Simulation summary

Calculations on K2Hg3Se4 (space group Ibam) with r2SCAN+rVV10 yield a magnetic moment of 0.00 μB/atom.
With r2SCAN, we obtain for Th3InN (space group Pm-3m) a magnetic moment of 0.00 μB/atom.
Calculations on Be3AlN3 (space group R3m) with r2SCAN yield a magnetic moment of 0.00 μB/atom.
With r2SCAN, we obtain for YbGaSn (space group P6_3/mmc) a magnetic moment of 0.00 μB/atom.